Compound  Space group  System  Functional  Remark  Result
TbCu2Al3  P6/mmm  -  r2SCAN  4f moments left out  net moment 0.00 μB per atom
orthorhombic Zn₁₁Mn₃  Cmmm, No. 65  -  r2SCAN  -  largest atomic moment 3.56 μB; magnetisation 0.00 T; size of the spin polarisation at Fermi level 0.00 %; lead of parallel spins over the best other order -34 meV per magnetic atom
cubic Rh₃UB  Pm3̄m, No. 221  -  r2SCAN  -  elongation of the equilibrium shape 1; flatness of the equilibrium shape 1; mean surface energy of the equilibrium shape 1.959 J/m²; formation energy of a 5 nm particle -0.462 eV per atom; sphericity of the equilibrium shape 0.98
monoclinic BiAgO₂  P2₁/m, No. 11  (001) face  r2SCAN  -  surface energy 0.15 J/m²
trigonal VSr₂Cl₆  P321, No. 150  -  r2SCAN  -  density 2.81 g/cm³; energy above competing phases 47 meV/atom; cohesive energy 4.21 eV/atom
AgGaTe2  P-4m2  neutral Ag vacancy  r2SCAN+rVV10  -  change of the net moment by a vacancy 0.00 μB
trigonal SnTe₂  P3̄m1, No. 164  -  rev-vdW-DF2  -  energy of formation -0.13 eV per atom
SrGdBi  P4/nmm  -  r2SCAN+rVV10  the magnetic order is undecided  largest atomic moment 7.77 μB; magnetisation 0.98 T; size of the spin polarisation at Fermi level 11 %; lead of parallel spins over the best other order 4 meV per magnetic atom